Calculated properties

According to HSE, Ge substituting for In (site 1 of 2) in In3GaAl2Sb6 [P2] (1 in 6) (remark: doubtful: it includes the strain energy of another functional's geometry) has a substitution energy E_sub of 1.29 eV.
According to r²SCAN, In substituting for Sn in Be2Sn2P3As [C2] (1 in 8) has a substitution energy E_sub of 0.29 eV.
At the PET-OMat-S (machine-learned potential) level, a rhodium-on-iridium substitution (RhIr) (next to 10 Ir and 2 Ti) in Ir₇Ti [Fm-3m] (1 of 28 replaced) shows a substitution energy E_sub of -0.02 eV.
According to SG4, In substituting for Hg in Cu2HgSnSTe3 [Cm] (1 in 4) (remark: doubtful: it includes the strain energy of another functional's geometry) has a substitution energy E_sub of -0.04 eV.